PBE0-D3(BJ)/SMD//B3LYP-D4 run on the aqueous cleavage of the Si-C bond of Si(OSiH3)2(OH)-CH3 (a cluster model of a low-k organosilicate) by HF2⁻, 3 further explicit waters, etchant at 1 mol/L, associative path (remark: this method missed its lab check; the change with temperature is unreliable) finished: log10 of the per-bond transition state theory rate in s⁻¹ at 80 °C in 1 M etchant = -13.0
r2SCAN-D4/SMD//B3LYP-D4 run on cleavage of the Si–O bond by aqueous H2F3⁻ in the Si(OH)3-OSi(OH)3 cluster model of SiO2, 3 added explicit waters, c(etchant) = 1 mol/L, along the associative path (remark: this method missed its lab check; the change with temperature is unreliable) finished: log10 of the per-bond transition state theory rate in s⁻¹ at 80 °C in 1 M etchant = 7.0
ωB97M-V/C-PCM//B3LYP-D4 run on aqueous reaction of H3PO4 with the Ga-silicate model cluster [Ga(OH)3-OSi(OH)3]⁻ to break the Ga-O bond, 1 M etchant, 3 more waters treated explicitly, bond from the metal to the incoming group forms first (remark: this method missed its lab check; the change with temperature is unreliable; the metal has fewer neighbors than in many solids, so may react far more easily than its film; the metal may hold too few waters; ωB97M-V's barriers on metals are below measured ones; forms with a further bridge, which can be much lower, were left out) finished: log10 of the per-bond transition state theory rate in s⁻¹ at 80 °C in 1 M etchant = 5.5, log10 of the per-bond transition state theory rate in s⁻¹ at 160 °C in 1 M etchant = 6.8
r2SCAN-D4/SMD//B3LYP-D4 run on cleavage of the Si–O bond by aqueous H2F3⁻ in the SiF3-OSiH3 cluster model of SiO2, 3 added explicit waters, c(etchant) = 1 mol/L, along the associative path (remark: this method missed its lab check; the change with temperature is unreliable) finished: log10 of the per-bond transition state theory rate in s⁻¹ at 80 °C in 1 M etchant = 8.3
r2SCAN-D4/SMD//B3LYP-D4 run on HF-facilitated reaction of water with Si(SiH3)(OH)2-SiH3 (a silicon cluster model) that breaks the Si–Si bond in aqueous solution, 3 more waters included explicitly, 1 mol dm⁻³ etchant, proceeds directly with no adduct (remark: this method missed its lab check; the change with temperature is unreliable) finished: log10 of the per-bond transition state theory rate in s⁻¹ at 80 °C in 1 M etchant = -2.2
ωB97M-V/C-PCM//B3LYP-D4 run on aqueous cleavage of the Si-O bond of Si(OH)2-O in the ring Si(OH)2O(Si(OH)2O) (a cluster model of strained SiO2) by H3PO4, 3 added explicit waters, c(etchant) = 1 mol/L, along the associative path (remark: this method missed its lab check; the change with temperature is unreliable) finished: log10 of the per-bond transition state theory rate in s⁻¹ at 80 °C in 1 M etchant = 8.2, log10 of the per-bond transition state theory rate in s⁻¹ at 160 °C in 1 M etchant = 6.9
r2SCAN-D4/SMD//B3LYP-D4 run on aqueous Si–O hydrolysis (cluster: Si(OH)2F-OSiH3, model for: SiO2, reagent: H2O, assisting species: HF), 3 added explicit waters, c(etchant) = 1 mol/L, along the associative path (remark: this method missed its lab check; the change with temperature is unreliable) finished: log10 of the per-bond transition state theory rate in s⁻¹ at 80 °C in 1 M etchant = 2.5
LC-ωPBE-D3(BJ)/SMD//B3LYP-D4 run on aqueous cleavage of the Si-O bond of Si(OH)3-OPO(OH)2 (a cluster model of phosphosilicate glass) by water (helped by H3PO4), 3 added explicit waters, c(etchant) = 1 mol/L, along the associative path (remark: this method missed its lab check; the change with temperature is unreliable) finished: log10 of the per-bond transition state theory rate in s⁻¹ at 80 °C in 1 M etchant = 5.9, log10 of the per-bond transition state theory rate in s⁻¹ at 160 °C in 1 M etchant = 5.1
LC-ωPBE-D3(BJ)/SMD//B3LYP-D4 run on oxidation of the Si-Si bond in the silicon cluster model SiH2(OH)-SiH3 by H2O2 in aqueous solution, stepwise oxidation mechanism, 3 additional explicit waters, etchant concentration 1 mol/L (remark: this method missed its lab check; the change with temperature is unreliable) finished: log10 of the per-bond transition state theory rate in s⁻¹ at 80 °C in 1 M etchant = -4.8
DLPNO-CCSD(T)/CBS//B3LYP-D4 plus ωB97M-V/SMD solvation run on Si–O bond cleavage in Si(OH)2F-OSiH3 (a cluster model of SiO2) by H3PO4 in aqueous solution, 3 added explicit waters, c(etchant) = 1 mol/L, along the associative path (remark: this method missed its lab check; the change with temperature is unreliable) finished: log10 of the per-bond transition state theory rate in s⁻¹ at 80 °C in 1 M etchant = -0.9, log10 of the per-bond transition state theory rate in s⁻¹ at 160 °C in 1 M etchant = -0.4
LC-ωPBE-D3(BJ)/SMD//B3LYP-D4 run on the aqueous cleavage of the B-O bond of B(OH)2-OSi(OH)3 (a cluster model of borosilicate glass) by F⁻, 3 further explicit waters, etchant at 1 mol/L, associative path (remark: this method missed its lab check; the change with temperature is unreliable) finished: log10 of the per-bond transition state theory rate in s⁻¹ at 80 °C in 1 M etchant = 0.1
PBE0-D3(BJ)/SMD//B3LYP-D4 run on Si–C bond cleavage by HF in the low-k organosilicate cluster model SiF3-CH3 in aqueous solution, 6 added explicit waters, c(etchant) = 1 mol/L, along the associative path (remark: this method missed its lab check; the change with temperature is unreliable) finished: log10 of the per-bond transition state theory rate in s⁻¹ at 80 °C in 1 M etchant = -11.2
ωB97M-V/C-PCM//B3LYP-D4 run on Hf(OH)3–OHf(OH)3 + H3O⁺(aq) (Hf–O acid hydrolysis, HfO2 cluster model), hydrolytic pathway, 1 M etchant, 3 added explicit waters (remark: this method missed its lab check; the change with temperature is unreliable; the metal has fewer neighbors than in many solids, so may react far more easily than its film; the metal may hold too few waters; ωB97M-V's barriers on metals are below measured ones; forms with a further bridge, which can be much lower, were left out) finished: log10 of the per-bond transition state theory rate in s⁻¹ at 80 °C in 1 M etchant = 0.5, log10 of the per-bond transition state theory rate in s⁻¹ at 160 °C in 1 M etchant = 2.5
PBE0-D3(BJ)/SMD//B3LYP-D4 run on aqueous cleavage of the Si-N bond of Si(OH)2-NH in the ring Si(OH)2NH(SiH2NH)2 (a cluster model of silicon nitride) by HF with H3O⁺, 3 extra explicit H2O, [preassociated etchant] = 1 M, associative mechanism (remark: this method missed its lab check; the change with temperature is unreliable; ωB97M-V's Si-N barriers are far below those from measured etch rates) finished: log10(k_Eyring/s⁻¹) per bond at 80 °C with 1 mol/L pre-associated etchant = 7.6
ωB97M-V/C-PCM//B3LYP-D4 run on the aqueous cleavage of the Si-O bond of Si(OH)3-OSn(OH)3 (a cluster model of a silicate of Sn) by F⁻, 3 further explicit waters, etchant at 1 mol/L, associative path (remark: this method missed its lab check; the change with temperature is unreliable; the metal has fewer neighbors than in many solids, so may react far more easily than its film; the metal may hold too few waters; forms with a further bridge, which can be much lower, were left out) finished: log10 of the per-bond transition state theory rate in s⁻¹ at 80 °C in 1 M etchant = 3.5
PBE0-D3(BJ)/SMD//B3LYP-D4 run on the aqueous cleavage of the Hf-N bond of Hf(OH)3-NHHf(OH)3 (a cluster model of the oxidised surface of a nitride of Hf) by acid hydrolysis with H3O⁺, 3 further explicit waters, etchant at 1 mol/L, hydrolysis (remark: this method missed its lab check; the change with temperature is unreliable; rough, as its top isn't a saddle; the metal has fewer neighbors than in many solids, so may react far more easily than its film; the metal may hold too few waters; ωB97M-V's barriers on metals are below measured ones; forms with a further bridge, which can be much lower, were left out) finished: log10 of the per-bond transition state theory rate in s⁻¹ at 80 °C in 1 M etchant = 5.0, log10 of the per-bond transition state theory rate in s⁻¹ at 160 °C in 1 M etchant = 6.6
r2SCAN-D4/SMD//B3LYP-D4 run on oxidative attack of aqueous H2O2 on the Ge–Si bond of the Ge(OSiH3)2(SiH3)-SiH3 cluster used to model SiGe below its native oxide, stepwise oxidation mechanism, 3 additional explicit waters, etchant concentration 1 mol/L (remark: this method missed its lab check; the change with temperature is unreliable; ωB97M-V's barriers for Ge and SiGe are far above those from measured etch rates) finished: log10 of the per-bond transition state theory rate in s⁻¹ at 80 °C in 1 M etchant = 0.0
r2SCAN-D4/SMD//B3LYP-D4 run on aqueous cleavage of the B-O bond of [B(OH)3-OSiH3]⁻ (a cluster model of borosilicate glass) by water, 3 further explicit waters, in pure water, dissociative path (remark: this method missed its lab check; the change with temperature is unreliable) finished: decadic logarithm of the Eyring–Polanyi rate per bond in s⁻¹ at 80 °C in neat water = 7.5, decadic logarithm of the Eyring–Polanyi rate per bond in s⁻¹ at 160 °C in neat water = 7.1
LC-ωPBE-D3(BJ)/SMD//B3LYP-D4 run on aqueous oxidation of the Si-Si bond of SiF-Si at a corner of a ten-atom cage cut from silicon and capped with H, as on a (111) face (a cluster model of silicon) by peracetic acid, stepwise oxidation mechanism, 3 additional explicit waters, etchant concentration 1 mol/L (remark: this method missed its lab check; the change with temperature is unreliable) finished: log10 of the per-bond transition state theory rate in s⁻¹ at 80 °C in 1 M etchant = -4.1
PBE0-D3(BJ)/SMD//B3LYP-D4 run on aqueous-phase scission of the silicon–germanium bond in SiH(OH)2-GeH3 (a molecular model for SiGe) by the F⁻ ion, 3 added explicit waters, c(etchant) = 1 mol/L, along the associative path (remark: this method missed its lab check; the change with temperature is unreliable; ωB97M-V's barriers for Ge and SiGe are far above those from measured etch rates) finished: log10 of the per-bond transition state theory rate in s⁻¹ at 80 °C in 1 M etchant = 4.4
PBE0-D3(BJ)/SMD//B3LYP-D4 run on Ga–As hydrolysis (cluster: GaCl2(H2O)-AsH2, model for: GaAs, reagent and solvent: water), pure-water hydrolysis, 3 explicit water molecules added (remark: this method missed its lab check; the change with temperature is unreliable; the metal has fewer neighbors than in many solids, so may react far more easily than its film; the metal may hold too few waters; ωB97M-V's barriers on metals are below measured ones) finished: decadic logarithm of the Eyring–Polanyi rate per bond in s⁻¹ at 80 °C in neat water = 3.8, decadic logarithm of the Eyring–Polanyi rate per bond in s⁻¹ at 160 °C in neat water = 4.3
PBE0-D3(BJ)/SMD//B3LYP-D4 run on Si-C bond oxidation by H2O2(aq) (low-k organosilicate, cluster model SiF3-CH3), stepwise oxidation mechanism, 3 additional explicit waters, etchant concentration 1 mol/L (remark: this method missed its lab check; the change with temperature is unreliable) finished: log10 of the per-bond transition state theory rate in s⁻¹ at 80 °C in 1 M etchant = -6.7
DLPNO-CCSD(T)/CBS//B3LYP-D4 plus ωB97M-V/SMD solvation run on H3O⁺-mediated hydrolysis of the Si–O bond of Si(OH)F2-OH in water, 3 added explicit waters, c(etchant) = 1 mol/L, along the associative path (remark: this method missed its lab check; the change with temperature is unreliable; probably too high, as the hydronium must stay beside the bond) finished: log10 of the per-bond transition state theory rate in s⁻¹ at 80 °C in 1 M etchant = 1.8, log10 of the per-bond transition state theory rate in s⁻¹ at 160 °C in 1 M etchant = 2.0
LC-ωPBE-D3(BJ)/SMD//B3LYP-D4 run on aqueous cleavage of the Si-O bond of SiF2-O in the ring SiF2O(SiH2O)3 (a cluster model of SiO2) by water (helped by H3PO4), 3 added explicit waters, c(etchant) = 1 mol/L, along the associative path (remark: this method missed its lab check; the change with temperature is unreliable) finished: log10 of the per-bond transition state theory rate in s⁻¹ at 80 °C in 1 M etchant = 3.9, log10 of the per-bond transition state theory rate in s⁻¹ at 160 °C in 1 M etchant = 3.3